Calculated properties

PBE predicts that LiNaS3 (Cmc2_1, No. 36) (remark: doubtful: it includes the strain energy of another functional's geometry) has a ΔH_mix relative to Na2S3 (Cmc21) and Li2S3 (Cmc21) of -12.61 meV per atom.